Simulation summary

- Sr₂SnGeF₈ [P4mm, tetragonal]: PBE0@PBE calculated band gap Eg 5.49 eV
- ScBN₂ [P3m1, trigonal]: DFT-PBE orientationally averaged electronic relative permittivity εr,∞ 7.619